Calculated properties

We ran HSE06 ΔSCF on r2SCAN+rVV10 geometries on a Cl atom (in Cl3Si; bonded to Si, and to Al of the surface) of reacted SiCl4 (split into Cl3Si (on Al and N) and Cl (on Al)) on bare AlN(10-10) (coverage 1.08 per nm²) (remark: not checked against measurements; other products may be lower) and found that its Cl 2p3/2 XPS chemical shift referenced to the Cl atom bonded to Si in the free SiCl$_{4}$ molecule is -1.27 eV.
When the removal of one surface atom as H2O(g) on 1.5 HF/nm² adsorbed on fluorinated α-Al$_{2}$O$_{3}$(0001) with an initial bridging-F coverage of 15.3 nm⁻² (surface area of 1.37 nm² per cell) is calculated with HSE06//r2SCAN+rVV10 (remark: not checked against measurements; a rebuilt layer, which a real surface needn't reach; an upper bound), the removal energy at the easiest site found, with any ligands taken from the surface is 0.75 eV.
We ran HSE06-D3(BJ)//r2SCAN+rVV10 with a ωB97M-V cluster correction on the etch step (*O)3Si(SH) + H2O(g) → (*O)3Si(OH) + H2S(g) (H2O replacing SH) on (101)-oriented α-cristobalite SiO$_{2}$ with 4.9 single surface silanol groups per square nanometer (simulation cell of 1.63 nm²) (remark: r2SCAN+rVV10 missed its lab check on barriers; a higher saddle may lie on the way) and found that its activation energy E$_{a}$ with respect to the adsorbed reactant state is 1.45 eV, its transition-state energy minus the sum of the isolated reactant energies is 0.72 eV and its ΔE‡_rev (adsorbed products → TS) is 1.55 eV.
We ran LC-ωPBE-D3(BJ)/SMD//B3LYP-D4 on the aqueous cleavage of the As-O bond of As(OH)2-OAs(OH)2 (a cluster model of the native oxide of a III-V compound of As) by H2O2 (keeping its O-O bond) (direct mechanism with no adduct intermediate, 3 additional explicit waters, etchant concentration 1 mol/L) (remark: this method missed its lab check; a lower path may exist) and found that its effective activation Gibbs energy at 25 °C (maximum rise above the lowest preceding minimum, reactants included) is 89.3 kJ/mol and its per-bond log10 TST rate (rate in s⁻¹) for 1 M etchant at T = 25 °C is -2.8.
We ran ωB97M-V//ωB97X-D3(BJ) on the gas-phase dissociative ionization e⁻ + C2F5CH2OH → CF3CFCH2OH⁺ (rearranged) + F + 2 e⁻ (parent molecule: 2,2,3,3,3-pentafluoro-1-propanol) and found that its E$_{th}$ (thermochemical, 0 K) is 13.29 eV.
We ran ωB97M-V//ωB97X-D3(BJ) on gaseous AlMe(dmp) (name: (3-dimethylaminopropyl)(methyl)aluminium) (remark: not checked against measurements) and found that its adiabatic electron affinity (EA_a) is 0.31 eV.
When K on Ga's site in wurtzite GaN (P63mc) (net spin 0 μB at charge +2 and 1 μB at charge +1) is calculated with DD-r2SCAN (remark: the spin is unsure; may be a broken-symmetry spin state), the generalised configuration coordinate offset ΔQ between the +2 and +1 charge states is 2.34 amu^½ Å and the maximum displacement of any atom between the q = +2 and q = +1 geometries is 0.19 angstrom.
When adsorbed TiF$_{4}$ on Al-terminated Al$_{3}$Ti(110) is calculated with RPBE//rev-vdW-DF2 (remark: the same calculation in rev-vdW-DF2 missed its lab check), the adsorption energy E$_{ads}$ (negative = bound) is -1.24 eV and the formation energy referenced to solid Ti and gas-phase HF and H$_{2}$ is -6.93 eV.
When a freestanding HfO$_{2}$ membrane with (101) faces and 8 cation layers, derived from the polar oIII polymorph (Pca2_1) (polar axis ∥ c, double-sided H$_{2}$O adsorption at 3 per 36 Å² per face) is calculated with PBEsol on r2SCAN+rVV10 geometries (remark: not checked against measurements), the total energy of the corresponding bulk phase relative to the bulk m-phase (P21/c) is 60.0 meV per cation.
When an O atom (bonded to 1 H at 0.99 Å, 1 Ga at 1.96 Å and 1 Zn at 2.21 Å; bonded to the added H; 4.0 Å into the amorphous InGa3Zn2O8 from the interface) at W on Ga's site with added H (charge +3; spin moment 1 μB; 2.7 Å into the amorphous InGa3Zn2O8 from the interface) in a stack of amorphous Al2O3 on amorphous InGa3Zn2O8 is calculated with DFT-HSE06 (remark: one small model of the interface; includes a wider rearrangement of the stack; a lower structure may be missing), the ground-state intrinsic atomic orbital (IAO) charge on the oxygen atom is -0.85 e.
We ran PBEsol on rescaled r2SCAN geometries on a free-standing [100] nanowire (d = 0.59 nm) of orthorhombic TiSi (Pnma) (modeled as a periodic Ti$_{6}$Si$_{6}$ cell of 12 atoms) (remark: partly reconstructed from the ideal cut) and found that its broadened density of states at the Fermi level (E$_{F}$ in the band gap) is 0.487 states/(eV atom).
We ran DD-r2SCAN on Mg on Si's site next to a vacancy of C in 4H-SiC (P63mc) (on the hexagonal site of Si and the quasi-cubic site of C, net spin 1 μB at charge +1 and 0 μB at charge 0) (remark: such values missed their lab check) and found that its emission linewidth at 0 K for electron capture by the +1 charge state is 0.43 eV.
We ran DFT-r2SCAN on GaN:Be (P6₃mc) with [Be] = 9.2×10²⁰ cm⁻³ (2.08% of Ga sites) (neutral dopants on a regular lattice, r2SCAN cell of the dopant-free crystal, SOC off) (remark: the same calculation in HSE06 missed its lab check) and found that its theoretical shift in bandgap energy from the undoped to the doped crystal (host-like band edges) is 0.007 eV.
We ran rev-vdW-DF2 on one Mn atom on free-standing monolayer 1H-TaS2 with O in place of one S of the upper face (remark: not checked against measurements; assumes that the spin changes freely) and found that its through-sheet diffusion barrier from above, starting at the landing site is 2.74 eV and its E$_{b}$(bottom→top) through the sheet, referenced to the landing site is 2.80 eV.
When initially bare rutile TiO2(110), after replacing 3.5 O per nm² by 2 F each (1.15 nm² cell) is calculated with rev-vdW-DF2//r2SCAN+rVV10 (remark: sensitive to the slab's thickness), the shift of the vacuum level from the unmodified surface, relative to the potential deep in the slab is 1.13 eV.
When an O atom (bonded to 2 In and 2 Ga; 3.04 Å from the defect) at interstitial H (charge +1; as a hydroxyl; nearest metals In at 2.6 Å, Zn at 2.7 Å, In at 2.7 Å, Ga at 2.7 Å and In at 2.8 Å) in amorphous In-Ga-Zn oxide (In:Ga:Zn = 3:1:1) is calculated with DFT-r2SCAN (remark: not checked against measurements; a learned potential made the glass; without the cell's charged background, about 0.2 eV higher per unit of positive charge; with the core hole its sign may differ), the initial-state O 1s core-level shift (CLS) from the mean O binding energy in the defect-free film is 0.31 eV and the ΔE$_{B}$(O 1s, initial state) with respect to the same site in the defect-free cell is 0.11 eV.
When the reaction GeH4(g) + H* → GeH3* + H2(g) (exchange with a surface group; the molecule's Ge atom gives one of its own H atoms to the leaving group, and takes the surface's) at a surface Si atom that is rebonded to a step on hydrogen-passivated silicon (001) 2×1 surface having SB steps with rebonded edge atoms (A = 4.73 nm² per surface cell) is calculated with ωB97M-V//r2SCAN+rVV10 (remark: not checked against measurements), the E$_{ads}$ before reaction (negative = bound) is -0.28 eV, the reaction energy ΔE, separated reactants → separated products is -0.24 eV, the reaction energy ΔE, separated reactants → adsorbed products (before desorption) is -0.25 eV and the product desorption energy is 0.00 eV.
We ran PBEsol + Boltzmann transport with a constant mean free path on orthorhombic YAu (Cmcm) (r2SCAN-relaxed structure, a < c < b) (remark: the same calculation in r2SCAN missed its lab check; the mean Hall coefficient's sign depends on the scattering that is assumed) and found that its low-field ordinary Hall constant at 295 K for a field applied along the a direction (positive if hole-like) is -3.18 ×10⁻¹⁰ m³/C, its normal Hall coefficient at 295 K (low field along b, negative for n-type conduction) is 0.105 ×10⁻¹⁰ m³/C, its ordinary Hall resistivity per unit field ρ$_{H}$/B at 295 K for weak B along c (negative for electron-like conduction) is 1.94 ×10⁻¹⁰ m³/C and its ordinary Hall coefficient R$_{0}$ in the weak-field limit at 295 K, averaged over directions (negative for electron-like carriers) is -0.380 ×10⁻¹⁰ m³/C.
We ran ωB97M-V//ωB97X-D3(BJ) on the gas-phase dissociation HfCp2F2⁻ → HfCpF2 + Cp⁻ (remark: not checked against measurements; more diffuse functions might bind the anion more; the ion is at best metastable; a dipole-bound anion wouldn't show in this basis) and found that its energy of dissociation at 0 K is 2.01 eV.
When Ca-doped monoclinic ZrO$_{2}$ (P21/c) with Ca on 6.25% of cation sites and charge-compensating vacancies on 3.12% of O sites (σ = 0, single SQS configuration, Zr$_{30}$Ca$_{2}$O$_{62}$) is calculated with r2SCAN+rVV10, the effective coordination number (ECN) of Ca is 5.9, the mean bond distance of Ca to its bonded neighbours is 2.265 angstrom, the effective coordination number (ECN) of Zr is 6.5, the mean bond distance of Zr to its bonded neighbours is 2.136 angstrom, the effective coordination number (ECN) of O is 3.4 and the mean bond distance of O to its bonded neighbours is 2.142 angstrom.
When gaseous Ru(NHSiH2NHSiH2CH2CH3)Cp(CO)2 is calculated with ωB97X-D3(BJ), the total dipole moment is 4.52 D.
When thermal ALD of Mo on Mo(110) from Mo(C6H6)2, then HCHO (doses: 10 Pa for 2 s then 100 Pa for 10 s, with 5 s purges) is calculated with a mean-field microkinetic model on optB88-vdW//rev-vdW-DF2 (worse than guessing on published processes) (remark: this model missed its lab check; the model has no sink for the precursor's carbon, so any that stays limits growth; saturation is unsure, as dense layers rebuild the surface; no growth of Mo, with solid C favoured; that may be false, as this functional puts deposition too far uphill), the net number of Mo atoms deposited per unit area per cycle at 100 °C is 0.00 atoms/nm², the net number of Mo atoms deposited per unit area per cycle at 200 °C is 0.00 atoms/nm² and the net number of Mo atoms deposited per unit area per cycle at 300 °C is 0.00 atoms/nm².
We ran transition-state theory on r2SCAN+rVV10 on the reaction [C4H7O]* + Ru(dmbd)(CO)3 → [C4H7O]Ru(dmbd)(CO)2* + CO (Ru(dmbd)(CO)3 = tricarbonyl(2,3-dimethylbutadiene)ruthenium) at a full inhibitor layer of butanal (bound by butanal → C4H7O* + ½ H2; 3.8 per nm²) on clean (0001) facet of Ru (1.57 nm² periodic slab, gas held at 10 Pa) (remark: not checked against measurements; a spectator ligand has slipped on or left its metal; from a constrained structure, not a true saddle; the constraint may raise the top; the products lie above the transition state; with estimated vibrations) and found that its log10 of the net rate per site in s⁻¹ at 150 °C, ignoring competing reactions is -27.5, its log10 of the net rate per site in s⁻¹ at 250 °C, ignoring competing reactions is -22.4 and its log10 of the net rate per site in s⁻¹ at 350 °C, ignoring competing reactions is -19.0.
When an O atom (neighbours In at 2.14 Å (which has 6 O), In at 2.16 Å (6 O), In at 2.17 Å (6 O); 3.02 Å from the defect) at interstitial H (charge -1; as H on metal; nearest metals Zn at 1.7 Å, In at 1.8 Å, In at 3.1 Å, Zn at 3.1 Å and In at 3.3 Å) in amorphous In-Zn-O with In:Zn = 1:1 is calculated with LAK on r2SCAN geometries (remark: such values missed their lab check; a learned potential made the glass; usually not the lowest form at this charge; includes a lasting rearrangement of the glass), the ¹⁷O C_Q is 3.36 MHz and the asymmetry η$_{Q}$ of the quadrupole coupling tensor is 0.70.
When the ionizing collision of an electron with a free CoOBr$_{2}$ molecule producing CoBr$_{2}$ + O⁺ + 2e is calculated with CCSD(T)//ωB97X-D3(BJ) (remark: not checked against measurements; a large triples correction), the E$_{th}$ (thermochemical, 0 K) is 15.60 eV.
When a 6-atom Ru cluster on the bare TaC(100) surface (most stable three-dimensional or standing geometry) is calculated with r2SCAN+rVV10, the smallest Ru-Ru separation within the cluster is 2.45 angstrom, the shortest adsorbate–C(surface) distance is 1.95 angstrom, the Σq_Bader over the cluster atoms is -1.08 e, the sum of the Hirshfeld spin moments of the cluster atoms is 4.0 μ_B and the E$_{adh}$ (vs. isolated cluster at its as-adsorbed geometry, positive if bound) is 17.37 eV.
We ran PBE0-D3(BJ)//ωB97X-D3(BJ) on the gas-phase dissociation PFCl2 → PFCl + Cl (remark: not checked against measurements) and found that its dissociation energy at 0 K is 3.44 eV.
We ran LAK on r2SCAN geometries on an O atom (of a hydroxyl; neighbours Zn at 2.05 Å (which has 5 O), Zn at 2.06 Å (4 O), In at 2.37 Å (5 O); H at 0.966 Å; 0.97 Å from the defect) at interstitial H (charge +1; as a hydroxyl; nearest metals Zn at 2.5 Å, Zn at 2.6 Å, In at 2.8 Å, Zn at 2.8 Å and Zn at 2.9 Å) in amorphous indium gallium zinc oxide with an atomic ratio of In:Ga:Zn = 1:1:2 (remark: such values missed their lab check; a learned potential made the glass) and found that its ¹⁷O C_Q is -7.08 MHz and its asymmetry η$_{Q}$ of the quadrupole coupling tensor is 0.26.
When the gas-phase dissociative ionization e⁻ + SiCl2(OH2) → SiCl2 + H2O⁺ + 2 e⁻ is calculated with PBE0-D3(BJ)//ωB97X-D3(BJ) (remark: not checked against measurements), the E$_{th}$ (thermochemical, 0 K) is 12.90 eV.
We ran RPBE at r2SCAN's lattice on Y on Hf's site next to interstitial H in HfZrO4 (Pc) (polar orthorhombic phase, Hf and Zr in alternate (001) planes, charge 0, C1 symmetry, local vibrational mode: the 2nd highest of 2, a bend or wag of H across its bond to O) and found that its harm. freq. is 928 cm^-1.
We ran DFT-r2SCAN on an O atom (bonded to 2 In, 1 Ga and 1 Zn; 3.17 Å from the defect) at an O vacancy (charge +2; the missing O was bonded to 1 In and 1 Ga; nearest metals In at 2.4 Å, Ga at 2.5 Å, In at 3.0 Å, Ga at 3.3 Å and Zn at 3.3 Å) in amorphous InGaZnO4 of low density (4.75 g/cm³) (remark: not checked against measurements; a learned potential made the glass; includes a lasting rearrangement of the glass; without the cell's charged background, about 0.2 eV higher per unit of positive charge; with the core hole its sign may differ) and found that its initial-state O 1s core-level shift (CLS) from the mean O binding energy in the defect-free film is 0.42 eV and its ΔE$_{B}$(O 1s, initial state) with respect to the same site in the defect-free cell is 0.30 eV.
We ran DFT-r2SCAN on the O atom (of those within 4 Å) whose 1s level changes most at an O vacancy holding one H (charge +1) in amorphous indium gallium zinc oxide with an atomic ratio of In:Ga:Zn = 4:2:3 (remark: such values missed their lab check; a learned potential made the glass; some sites include a lasting rearrangement of the glass) and found that its unsigned ¹⁷O QCC (C_Q), avg. of 18 sites is 3.42 MHz, its ¹⁷O NMR quadrupolar coupling magnitude abs(C_Q), lowest of 18 sites is 1.69 MHz, its maximum magnitude of the ¹⁷O quadrupolar coupling constant C_Q over 18 sites is 6.38 MHz and its 1σ dispersion in the magnitude of C_Q (e²qQ/h) for ¹⁷O over 18 sites is 1.51 MHz.